DFT results

At the AM05 level, the (10-11) face of RuKO3 in R-3m, #166 (4.5 Å slab) shows a density of electronic states g(E) within roughly 0.2 eV on either side of the Fermi level of 0.793 states/eV per atom.

At the DFT-PBEsol level, the (100) surface of Co3PtNi2 in C2/m (11.4 Å film) shows a density of electronic states g(E) within roughly 0.2 eV on either side of the Fermi level of 1.175 states/eV per atom, a spin polarization near the Fermi level of -68.48 % and a largest local magnetic moment (spin contribution) of 1.922 μB.